Q: What does harmonic transition-state theory on rev-vdW-DF2 give for the reaction Rh(CH2CHCHCH2)(Cp)* + O* → Rh(CH2CHCCH2)(Cp)* + OH* on Rh(211) precovered with 7.9 O per nm² (supercell area of 1.78 nm²) (remark: this method missed its lab check on clean surfaces' barriers; the layer rearranges into a higher form than its reference, and a lower one may exist; the barrier may be too high, as the path starts above the reactants' lowest state; may be too fast, as any rise to the separated fragments isn't counted)?
A: The log10 of the forward rate constant in site⁻¹ s⁻¹ at 200 °C and unit coverages is -1.8, the log10 of the forward rate constant in site⁻¹ s⁻¹ at 300 °C and unit coverages is 0.9 and the log10 of the forward rate constant in site⁻¹ s⁻¹ at 400 °C and unit coverages is 2.7.

Q: What does harmonic transition-state theory on optB88-vdW//rev-vdW-DF2 give for Mo(CH₂CHCHCH₂)₃* dissociation to Mo(CH₂CHCHCH₂)₂(CH₂CHCCH₂)* + H* on CH₂CHCHCH₂/Mo(110) with 1.7 CH₂CHCHCH₂ species/nm² (supercell area of 1.75 nm²) (remark: the same calculation in rev-vdW-DF2 missed its lab check on clean surfaces' barriers; may be too fast, as any rise to the separated fragments isn't counted)?
A: The log10 k_fwd (s⁻¹) at 200 °C is 6.2, the log10 k_fwd (s⁻¹) at 300 °C is 7.4 and the log10 k_fwd (s⁻¹) at 400 °C is 8.2.

Task: estimate the harmonic transition-state theory on rev-vdW-DF2 result for the reaction CH3C(CH2)NCH* → CH2C(CH2)NCH* + H* on Ni/Si-terminated NiSi(010) (axes b < a < c) (remark: this method missed its lab check on barriers).
Answer: log10 k_fwd (s⁻¹) at 200 °C 4.0, log10 k_fwd (s⁻¹) at 300 °C 5.5, log10 k_fwd (s⁻¹) at 400 °C 6.6 and log10(k_rev/s⁻¹) at 300 °C, per site at unit coverages 5.8

Q: What does harmonic transition-state theory on rev-vdW-DF2 give for CH₃CH₂CH₂* → CH₃CHCH₂* + H* on Al/Cu-terminated θ-CuAl₂(101) (remark: this method missed its lab check on barriers)?
A: The log10 k_fwd (s⁻¹) at 200 °C is 1.1, the log10 k_fwd (s⁻¹) at 300 °C is 3.1, the log10 k_fwd (s⁻¹) at 400 °C is 4.5 and the log10(k_rev/s⁻¹) at 300 °C, per site at unit coverages is 8.5.

Task: estimate the harmonic transition-state theory on r²SCAN+rVV10//rev-vdW-DF2 result for SiBrCl₃* dissociation to SiCl₃* + Br* over Si-terminated HfSi(210) (lattice constants b < c < a) (remark: the same calculation in rev-vdW-DF2 missed its lab check on barriers; the path may rise further; only an estimate, as no saddle converged).
Answer: log10 k_fwd (s⁻¹) at 200 °C 10.1, log10 k_fwd (s⁻¹) at 300 °C 10.5, log10 k_fwd (s⁻¹) at 400 °C 10.9, log10(k_rev/s⁻¹) at 300 °C, per site at unit coverages -8.7 and log10 of the reactive uptake coefficient per gas-surface collision at T = 300 °C -0.1

Task: estimate the harmonic transition-state theory on optB88-vdW//rev-vdW-DF2 result for the reaction Ir(C2H4)2(acac)* → Ir(C2H4)(acac)* + C2H4* on Ir(211) precovered with 5.5 H per nm² (1.82 nm² cell, acac: acetylacetonate) (remark: the same calculation in rev-vdW-DF2 missed its lab check on clean surfaces' barriers; DFT didn't follow the whole path; may be too fast, as any rise to the separated fragments isn't counted).
Answer: log10 k_fwd (s⁻¹) at 200 °C 11.2, log10 k_fwd (s⁻¹) at 300 °C 11.4, log10 k_fwd (s⁻¹) at 400 °C 11.6 and log10(reaction probability per collision from the gas) at 300 °C, site blocking by the layer ignored 0.0

Task: estimate the harmonic transition-state theory on RPBE//rev-vdW-DF2 result for the step TiI₄* + SiI₃* → TiI₃* + SiI₄* on the Si-terminated (210) facet of TiSi (axes b < c < a) (remark: an adsorbate has partly split; further bonds break past the saddle).
Answer: log10 of the forward rate constant in site⁻¹ s⁻¹ at 200 °C and unit coverages 5.0, log10 of the forward rate constant in site⁻¹ s⁻¹ at 300 °C and unit coverages 6.3, log10 of the forward rate constant in site⁻¹ s⁻¹ at 400 °C and unit coverages 7.3 and log10(k_rev/s⁻¹) at 300 °C, per site at unit coverages 7.6

Q: What does harmonic transition-state theory on rev-vdW-DF2 give for SiH₃N(CH₃)₂* dissociation to N(CH₃)₂* and SiH₃* on the Si-terminated TaSi₂(101̄2) surface at a precoverage of 6.5 I nm⁻² (supercell area of 1.53 nm²) (remark: this method missed its lab check on clean surfaces' barriers; the surface itself rearranges; an adsorbed state may be short-lived; it may split as it lands; the layer rearranges into a higher form than its reference, and a lower one may exist; the search may have missed a lower arrangement of the layer; may be too fast, as any rise to the separated fragments isn't counted)?
A: The log10 k_fwd (s⁻¹) at 200 °C is -20.8, the log10 k_fwd (s⁻¹) at 300 °C is -15.5 and the log10 k_fwd (s⁻¹) at 400 °C is -11.9.